orthorhombic Pd3Te2 (100) (Cmcm), thickness t = 5.8 Å by r2SCAN => surface energy 0.6 J/m2
cubic Nb3Ga2C (001) (P4_132), thickness t = 3.5 Å by WC (remark: doubtful: it includes the strain energy of another functional's geometry) => surface energy 2.6 J/m2
Ba2Ag6In (P-3m1), (10-11) surface, 8.2 Å film by PBEsol => surface energy 0.8 J/m2
monoclinic BaAgBiS3 (001) (P2_1/m), thickness t = 8.8 Å by r2SCAN+D3(BJ)-ATM => surface energy 0.5 J/m2
tetragonal YRhBi2 (100) (P4/nmm), thickness t = 9.0 Å by BEEF-vdW (remark: doubtful: it includes the strain energy of another functional's geometry) => surface energy 0.6 J/m2
rhombohedral PdNiCu2 (10-10) (R-3m), thickness t = 4.5 Å by WC (remark: doubtful: it includes the strain energy of another functional's geometry) => surface energy 2.3 J/m2
ScRhCuSi2 (I-4m2), (100) surface, 5.7 Å film by SOGGA (remark: doubtful: it includes the strain energy of another functional's geometry) => surface energy 2.1 J/m2
Pb2SeTe (Pmn21), (100) surface, 11.4 Å film by r2SCAN => surface energy 0.4 J/m2
tetragonal HfZr2CN2 (110) (I4/mmm), thickness t = 4.6 Å by PBEsol => surface energy 1.8 J/m2
MgYAuAg (F-43m), (110) surface, 7.3 Å film by r2SCAN => surface energy 1.0 J/m2
monoclinic NiAuSn3 (100) (P2_1/c), thickness t = 13.1 Å by N12 (remark: doubtful: it includes the strain energy of another functional's geometry) => surface energy 0.5 J/m2
tetragonal Ca4Ir (001) (I4_1/amd), thickness t = 6.1 Å by PBEsol => surface energy 0.5 J/m2
rhombohedral SrCu (11-20) (R-3m), thickness t = 4.3 Å by BEEF-vdW (remark: doubtful: it includes the strain energy of another functional's geometry) => surface energy 0.6 J/m2
orthorhombic La2Ru2Al (100) (Immm), thickness t = 8.0 Å by HSE06 (remark: doubtful: it includes the strain energy of another functional's geometry) => surface energy 1.1 J/m2
orthorhombic Ti6TaIn5 (010) (Cmmm), thickness t = 13.1 Å by r2SCAN => surface energy 1.3 J/m2
rhombohedral Na2Li2SrP2 (11-20) (R-3m), thickness t = 4.4 Å by r2SCAN+D3(BJ)-ATM => surface energy 0.7 J/m2
hexagonal CsScS2 (11-20) (P6_3/mmc), thickness t = 9.6 Å by r2SCAN => surface energy 0.5 J/m2
hexagonal Mg3ZnAl3 (10-10) (P6_3/m), thickness t = 13.7 Å by HSE06 (remark: doubtful: it includes the strain energy of another functional's geometry) => surface energy 0.9 J/m2
triclinic Ta8Nb5 (100) (P-1), thickness t = 5.2 Å by r2SCAN => surface energy 2.7 J/m2
TiW2 (I4/mmm), (001) surface, 14.2 Å film by HSE06 (remark: doubtful: it includes the strain energy of another functional's geometry) => surface energy 4.7 J/m2
tetragonal TiCo2Sn (110) (P4/mmm), thickness t = 6.5 Å by PBEsol => surface energy 1.2 J/m2
monoclinic Sc3Zn4Al2 (001) (C2/m), thickness t = 7.3 Å by PBEsol => surface energy 1.4 J/m2
cubic LiZrRhSn (110) (F-43m), thickness t = 9.0 Å by LDA (remark: doubtful: it includes the strain energy of another functional's geometry) => surface energy 1.9 J/m2
tetragonal AcOCl (100) (P4/nmm), thickness t = 4.2 Å by r2SCAN => surface energy 0.6 J/m2
MnAsSe (P21/c), (001) surface, 8.0 Å film by PBEsol => surface energy 0.9 J/m2
monoclinic CuVO3 (010) (Cm), thickness t = 9.4 Å by r2SCAN (remark: doubtful: it includes the strain energy of another functional's geometry) => surface energy 0.9 J/m2
monoclinic MgSe2 (100) (C2/m), thickness t = 9.2 Å by PBEsol => surface energy 0.3 J/m2
orthorhombic NaNiO2 (100) (Pmmn), thickness t = 8.4 Å by PET-OMat-S (machine-learned potential) => surface energy 1.6 J/m2
rhombohedral Sc3Rh4Cu (10-10) (R-3m), thickness t = 6.4 Å by PBEsol => surface energy 2.1 J/m2
rhombohedral Ba2SrZn2Ga2 (11-20) (R-3m), thickness t = 9.0 Å by HSE06 (remark: doubtful: it includes the strain energy of another functional's geometry) => surface energy 0.6 J/m2
orthorhombic TiPtSi2 (100) (Pmn2_1), thickness t = 6.0 Å by r2SCAN+SOC (remark: doubtful: it includes the strain energy of another functional's geometry) => surface energy 1.2 J/m2
hexagonal YCoGa (10-10) (P-62m), thickness t = 6.0 Å by PBEsol => surface energy 1.6 J/m2